surface reaction CHCHCHCCCHO(ads) + O(ads) → CHCHCHCCCO(ads) + OH(ads) on Ru(10-11); harmonic transition-state theory on rev-vdW-DF2 (remark: this method missed its lab check on barriers); log10 of the forward reaction rate per site in s⁻¹ at unit coverages and 200 °C -5.8; log10 of the forward reaction rate per site in s⁻¹ at unit coverages and 300 °C -2.5; log10 of the forward reaction rate per site in s⁻¹ at unit coverages and 400 °C -0.2; log10 of the reverse rate constant in s⁻¹ at 300 °C, per site at unit coverages 2.5
Sr in place of Hf at the 180° domain wall on (010) in polar orthorhombic (Pca21) HfO2, with the tetragonal pattern reversed and the polar layers in register, which is locally Pbca, charge -2, defect at (0, 0, 0) of the non-polar parent's cell, one defect per 53 Å² of wall; PBEsol on r²SCAN+rVV10 geometries (remark: not checked against measurements; uncorrected for its images' field, which can attract the wall); domain-wall binding energy of the defect (positive = bound) 0.098 eV; abs(ΔE) between the two domains 0.000 eV
wurtzite zinc oxide, Al_Zn center, charge state +1, free-carrier scattering neglected, defect concentration 1 × 10²⁰ cm⁻³; PBEsol (partly with r²SCAN force constants) + T-matrix and Boltzmann transport (remark: the same calculation in r2SCAN missed its lab check on dopants that give free carriers; the defect's scattering is probably a little low); phonon thermal conductivity normal to the c-axis at 300 K 37.7 W/mK; lattice thermal conductivity along the c axis at 300 K 41.2 W/mK
otherwise hydrogen-terminated Si(001) 2x1 surface, reaction Ge2H6(g) → Ge2H5* + H* (dissociative adsorption; Ge2H5 goes to the Ge atom and H to the Si atom) at the two atoms of one dimer (bare Si and bare Ge), 2.36 nm² surface cell; ωB97M-V//r²SCAN+rVV10 (remark: r2SCAN+rVV10 missed its lab check on barriers); Ea from the adsorbed state 0.45 eV; apparent activation energy (TS relative to the separated reactants) -0.20 eV; reverse activation energy 2.40 eV; effective energy barrier (largest climb from any state to any later state on the path) 0.45 eV